| compound | space group | system | theory | result |
|---|---|---|---|---|
| Pd2W | Immm, no. 71 | neutral point defect Pd(W), calculated in a cell of 27 atoms | rVV10 | density of states N(E) averaged over approximately EF ± 0.4 eV 0.666 states/eV per atom |
| rutile VO2 | P42/mnm | (101) surface, 11.9 Å film | DFT (PBEsol) | γ_surf 1.01 J/m² |